DFT results

Crystal	Symmetry	System	Method	Remark	Result
fluorinated bixbyite In2O3(111), with 3.4 F per nm²	-	top In atom (originally bonded to 3 O and 3 F) carrying 2 CH3 (the surface has 2 F fewer), 1.78 nm² cell	r²SCAN+rVV10	a state may be metastable	atomic charge of In from Bader analysis 1.46 e; total Bader charge of the ligands -0.70 e; Δz(In), outward positive 2.82 angstrom; shortest surface bond of the In atom 2.18 angstrom; CN of In to the surface (remaining bonds, excluding ligands) 2
a-InGaZnO4 surface, OH coverage 6.9 nm⁻²	-	reaction O-H* + O-SiH2(NEt2)* → (O)2SiH2* + HNEt2 (later ligand exchange; following O-H* + SiH2(NEt2)2 → O-SiH2(NEt2)* + HNEt2; the grafted Si is bonded to one O of the surface), 1.16 nm² cell	ωB97M-V//r²SCAN+rVV10	not checked against measurements; one patch of a glass that a learned potential made	reaction energy to separated products at the most favorable site found 0.20 eV
HfBr4 adsorbed on amorphous SiO2 with 4.1 Si-CH3 per nm²	-	coverage 0.69 per nm², intact	r²SCAN+rVV10	one small patch, and a learned potential made the glass	Bader net charge on the adsorbed molecule or its fragments -0.04 e; adsorption-induced vacuum level shift 1.10 eV
orthorhombic Pca2_1 ZrO2 with Al and Y on 3.12% and 3.12% of the cation sites and compensating V_O on 1.56% of the O sites	-	stress-free, one quasi-random Zr30AlYO63 cell, single domain, axis 1 the long one and 3 along the polarization as counted from fluorite	r2SCAN meta-GGA	not checked against measurements	elastic stiffness coefficient c44 (Voigt notation) 77 GPa; elastic stiffness coefficient c55 (Voigt notation) 66 GPa; elastic stiffness coefficient c66 (Voigt notation) 103 GPa
bare Si(001)-2×1 surface	-	reaction SiHCl(g) → SiHCl* (addition to dangling bonds; the Si atom bridges the two sites) at neighbouring atoms of two dimers in one row (bare Si and bare Si), 2.36 nm² cell	HSE06-D3(BJ)//r²SCAN+rVV10	not checked against measurements; a state with two lone dangling bonds may have a lower, spin-polarized form	product energy referenced to the separated reactants -3.28 eV
OsSi	No. 221	Si randomly substituted for Os, 6.1 per 100 lattice sites, or 12% of the Os sites	DFT (PBEsol)	many defects may have changed form on relaxing	root-mean-square displacement of atoms from their ideal lattice positions 0.27 angstrom; largest principal strain against the perfect crystal at equal volume (in any cell, uncertain by up to 2 points) 0.8 %
rutile TiO2 with 1 Al for Ti and 1 interstitial H in 8 formula units	-	lowest arrangement found, (101) film clamped to the lattice of RuO2, space group P1, the ideal rutile cell's axes, single domain at 0 K and fixed strain	DFT (PBEsol)	the same calculation in r2SCAN+rVV10 missed its lab check; for one orientation of the dopants; undoped rutile TiO2 comes out much too soft	out-of-plane dielectric constant between fields of ±1 MV/cm 151; electric-field-induced polarisation at 1 MV/cm along the stiffer of the two film-normal directions 11.83 μC cm⁻²; energy-storage density W at 1 MV/cm normal to the film in the stiffer sense 5.57 J/cm³
C-doped Σ3 (112)[1-10] symmetric tilt grain boundary of fcc Ir	-	one solute atom per 0.72 nm²	RPBE	the same calculation in r2SCAN missed its lab check	energy change on moving the solute from an interstitial site in bulk Ir to the most stable segregation site -0.92 eV
diamond-cubic Ge	-	Pt_Ge, neutral	r²SCAN + T-matrix and Boltzmann transport	this method missed its lab check; rough, as its electronic state depends on the k-points	defect density threshold for 10% suppression of κph at room temperature 6.7e+17 cm^-3; defect density threshold for 50% suppression of κph at room temperature 2.4e+19 cm^-3
amorphous Al2O3 with 7.2×10¹⁴ OH/cm²	-	reaction [C2H5O]* + Hf(NMe2)4 → NMe2* + [C2H5O]Hf(NMe2)3 (Hf(NMe2)4 = tetrakis(dimethylamido)hafnium) at a full inhibitor layer of ethanol (bound by EtOH + OH* → C2H5O* + H2O; 5.4 per nm²), 1.11 nm² cell, gas at 10 Pa	transition-state theory on ωB97M-V//r²SCAN+rVV10	not checked against measurements; from a constrained structure, not a true saddle; one patch of a glass that a learned potential made; the products lie above the transition state; the slab has a lower form; with estimated vibrations	Arrhenius parameter Ea for the rate constant from the adsorbed state at 250 °C 1.01 eV; log10(k/s⁻¹) from the adsorbed state at 250 °C 0.2; log10 of the reactive sticking coefficient at 250 °C -11.4
one Li atom on defect-free freestanding single-layer 1H-MoTe2	-	-	rev-vdW-DF2 on r²SCAN+rVV10 geometries	not checked against measurements	penetration barrier through the sheet from the landing site 1.48 eV
gas-phase reaction Ga(iPr-amd)3 + H2O → Ga(OH)(iPr-amd)2 + HiPr-amd	-	iPr-amd: N,N'-diisopropylacetamidinato	r²SCAN-D4//PBE0-D3(BJ)	not checked against measurements; the barrier from the reactants' complex may be much higher	ΔH‡ (298 K), one step, relative to separated reactants 26.6 kJ mol⁻¹